First-principles data

Within r2SCAN meta-GGA, La2TaMoN5 [P21] is found to have a density of electronic states at εF of 0.11 per eV per atom.
Within r²SCAN+rVV10, monoclinic Al2Li2Te3Se [C2, no. 5] is found to have a me* of 0.38 m_e.
Within r2SCAN meta-GGA, orthorhombic Li2NaAsO4 [Pmn21, no. 31] is found to have a shear elastic modulus of 32.8 GPa, a Young modulus of 83.6 GPa, a Poisson's ratio ν of 0.27, a mass density of 3.21 g/cm^3, an incompressibility K of 57.2 GPa and a universal anisotropy index A^U of 1.2.
Within r²SCAN+U, orthorhombic PdCoCsF6 [Imma, no. 74] is found to have an energy separation to the next valence band of the same spin of 0.17 eV.
tetragonal Al2InPd3 [P4/mmm, no. 123] was studied in r2SCAN meta-GGA, where its spectral width of the hyperbolic regime equals 0.00 eV and its ⟨ε2^inter⟩ (800–2500 nm) equals 10.
rhombohedral Co3Fe5 [R-3m, no. 166] was studied in r2SCAN meta-GGA, where its ρλ figure of merit along the worst transport axis equals 13.4 ×10⁻¹⁶ Ω m² and its degree of transport spin polarisation equals 87 %.
Within r2SCAN meta-GGA, tetragonal Ga4Ru5Fe [P4/mmm, no. 123] is found to have an orbital-resolved DOS at EF for Fe 3d (eV⁻¹ per Fe atom) of 0.41, an orbital-resolved DOS at EF for Ru 4d (eV⁻¹ per Ru atom) of 1.46, an orbital-resolved DOS at EF for Ga 4s (eV⁻¹ per Ga atom) of 0.008 and an orbital-resolved DOS at EF for Ga 4p (eV⁻¹ per Ga atom) of 0.13.
Within r2SCAN meta-GGA, tetragonal Co2Y2B2CN [P4mm, no. 99] is found to have a plasma frequency of 2.86 eV, a √⟨v_F²⟩ of 2.93 ×10⁵ m/s, a figure of merit ρ0λ of 19.0 ×10⁻¹⁶ Ω m², an ωp,min of 1.74 eV, a maximum plasma energy ħω_p of 3.27 eV and a ρ0λ along the best axis of 14.2 ×10⁻¹⁶ Ω m².
monoclinic ZnMg3O4 [Cm, no. 8] was studied in r²SCAN shifted to the HSE06 gap, where its long-wavelength limit of the optical refractive index n∞ equals 1.70, its ε_inf equals 2.88, its index of refraction at 589 nm equals 1.73, its Δn (long-wavelength limit) equals 0.013, its double refraction for 589 nm light equals 0.015 and its Vd equals 36.
trigonal Rh2LaO6 [P-31m, no. 162] was studied in r2SCAN meta-GGA, where its electron effective mass in the ab plane equals 8.4 m_e.
orthorhombic CrMnO4 [Cmcm, no. 63] was studied in r²SCAN+U, where its avg. Bader vol. (Mn) equals 9.3 Å3, its avg. Bader vol. (Cr) equals 7.3 Å3 and its avg. Bader vol. (O) equals 14.8 Å3.
tetragonal SnAu3Ba2Sb4 [P-4m2, no. 115] was studied in r²SCAN+rVV10, where its real part of the dielectric function at 633 nm equals 0.95 and its imaginary part of the dielectric constant at a wavelength of 633 nm equals 19.